Computed values

Calculations on the reaction O-H* + SiMe2(tBu)(NMe2) → O-SiMe2(tBu)* + HNMe2 (SiMe2(tBu)(NMe2) = (tert-butyl)(dimethylamino)dimethylsilane) on methylated amorphous SiO2 with 2.8 Si-CH3/nm² and 1.4 OH/nm² (model of SiOCH) (A = 1.45 nm² per cell) with r2SCAN+rVV10 (remark: one patch of a glass that a learned potential made; the slab may have a lower form) yield a Bader charge of the reacting O atom at the transition state of -1.60 e, a Bader charge of the reacting H atom at the transition state of 0.48 e, a Bader charge of the reacting Si atom at the transition state of 2.93 e and a Bader charge of the reacting N atom at the transition state of -1.32 e.